Computed values

crystal	space group	functional	result
ScNb2Rh9	No. 123	r2SCAN meta-GGA	field gradient Vzz (Sc) 0.47 ×10²¹ V/m²; field gradient's asymmetry (Sc) 0.00; quadrupole coupling size (Sc) 2.50 MHz; highest NQR line (Sc) 0.535 MHz; field gradient Vzz (Nb) -0.45 ×10²¹ V/m²; field gradient's asymmetry (Nb) 0.00
As5Te7At	No. 8	r²SCAN+rVV10	field gradient Vzz (At) 42.3 ×10²¹ V/m²; field gradient's asymmetry (At) 0.55
Ca2Cu3Zn4Al	No. 115	r2SCAN meta-GGA	field gradient Vzz (Ca) 1.08 ×10²¹ V/m²; field gradient's asymmetry (Ca) 0.10; quadrupole coupling size (Ca) 1.07 MHz; highest NQR line (Ca) 0.228 MHz; field gradient Vzz (Al) -0.97 ×10²¹ V/m²; field gradient's asymmetry (Al) 0.00
CuOsBr6	No. 12	r²SCAN+U+rVV10	field gradient Vzz (Cu) -8.23 ×10²¹ V/m²; field gradient's asymmetry (Cu) 0.13; quadrupole coupling size (Cu) 43.8 MHz; highest NQR line (Cu) 21.9 MHz
Ba4SrIn2	No. 166	r2SCAN meta-GGA	field gradient Vzz (Sr) -0.42 ×10²¹ V/m²; field gradient's asymmetry (Sr) 0.00; quadrupole coupling size (Sr) 3.06 MHz; highest NQR line (Sr) 0.510 MHz; field gradient Vzz (In) -1.39 ×10²¹ V/m²; field gradient's asymmetry (In) 0.00
NaInSnCl4	P21/m	r²SCAN+rVV10	field gradient Vzz (Na) -0.88 ×10²¹ V/m²; field gradient's asymmetry (Na) 0.73; quadrupole coupling size (Na) 2.22 MHz; highest NQR line (Na) 1.21 MHz; field gradient Vzz (In) -11.6 ×10²¹ V/m²; field gradient's asymmetry (In) 0.23
Er2FeGa8	No. 123	r2SCAN meta-GGA	field gradient Vzz (Fe) 1.11 ×10²¹ V/m²; field gradient's asymmetry (Fe) 0.00
Rh2Au3Zn4	P-3m1	r2SCAN meta-GGA	field gradient Vzz (Rh) -1.03 ×10²¹ V/m²; field gradient's asymmetry (Rh) 0.00
FeSbTe	P21/c	r2SCAN meta-GGA	field gradient Vzz (Te) -10.1 ×10²¹ V/m²; field gradient's asymmetry (Te) 0.89
Mg14ZnFeO16	No. 47	r²SCAN+U	field gradient Vzz (Zn) 1.43 ×10²¹ V/m²; field gradient's asymmetry (Zn) 0.99; quadrupole coupling size (Zn) 4.22 MHz; highest NQR line (Zn) 1.12 MHz; field gradient Vzz (Fe) 18.9 ×10²¹ V/m²; field gradient's asymmetry (Fe) 0.02
Nb4Ru	No. 12	r2SCAN meta-GGA	field gradient Vzz (Ru) -1.34 ×10²¹ V/m²; field gradient's asymmetry (Ru) 0.60; quadrupole coupling size (Ru) 14.9 MHz; highest NQR line (Ru) 4.20 MHz
Zr2FeAg	No. 123	r2SCAN meta-GGA	field gradient Vzz (Ag) -3.94 ×10²¹ V/m²; field gradient's asymmetry (Ag) 0.00
BaSrY4O8	Pmc21	r2SCAN meta-GGA	field gradient Vzz (Ba) -10.0 ×10²¹ V/m²; field gradient's asymmetry (Ba) 0.54; quadrupole coupling size (Ba) 57.1 MHz; highest NQR line (Ba) 29.9 MHz; field gradient Vzz (Sr) 2.67 ×10²¹ V/m²; field gradient's asymmetry (Sr) 0.56
HgGa2Te3Se	No. 1	r²SCAN+rVV10	field gradient Vzz (Se) -18.1 ×10²¹ V/m²; field gradient's asymmetry (Se) 0.58
Ba3ZnGa3	C2/m	r2SCAN meta-GGA	field gradient Vzz (Zn) -3.25 ×10²¹ V/m²; field gradient's asymmetry (Zn) 0.66; quadrupole coupling size (Zn) 9.59 MHz; highest NQR line (Zn) 2.69 MHz
La5GeBi4	No. 87	r²SCAN+rVV10	field gradient Vzz (Ge) 2.76 ×10²¹ V/m²; field gradient's asymmetry (Ge) 0.00; quadrupole coupling size (Ge) 13.1 MHz; highest NQR line (Ge) 2.18 MHz; field gradient Vzz (Bi) 5.58 ×10²¹ V/m²; field gradient's asymmetry (Bi) 0.06